Calculations on AuBr2Rb3 in Immm, no. 71 with r2SCAN meta-GGA yield a ⟨ε∞⟩ of 2.765 and a directionally averaged long-wavelength refractive index of 1.663.